* Cl/PtSi(011), Si-terminated, axes b < a < c, periodic surface cell of 1.58 square nanometres: optB88-vdW//rev-vdW-DF2 (remark: not checked against measurements; the surface itself rearranges; lies above a mixture of thinner and denser layers in rev-vdW-DF2) mean formation energy per adsorbate at 8.9 per nm², against Cl2(g) -1.84 eV